First-principles data

When CoRhSe4 (P2/m) is calculated with HSE06 hybrid DFT, the calculated bandgap energy is 0.00 eV.